Simulation summary

[r²SCAN+rVV10] seligmannite (PbCuAsS3), (110)-oriented surface: ionization potential = 5.30 eV
[r²SCAN] Sm6NpO12 [R-3], (0001)-oriented surface (remark: 4f levels left out): ionization potential = 5.38 eV
[r²SCAN] Ca2ZnAsN [P4/mmm], (101)-oriented surface: ionization potential = 3.00 eV
[r²SCAN+rVV10] ordered Hg0.75Zn0.25Se [I-42m], (001)-oriented surface: ionization potential = 5.53 eV